* trigonal W2HfSi2C5 in P3m1, trigonal: PET-MAD-S 1.6 (machine-learned potential) (remark: without LO-TO splitting) ω_max(Γ) 835 cm-1